Calculated properties

r2SCAN predicts that a Zn atom (bonded to 4 O at 1.86 to 2.05 Å) in melt-quenched amorphous InGaZnO$_{4}$ (quench rate 3 K/ps) (non-defective cell, melt-quench realization 7) (remark: such values missed their lab check; a learned potential made the glass) has a ⁶⁷Zn NQCC (C_Q) of -21.6 MHz and an EFG tensor asymmetry of 0.51.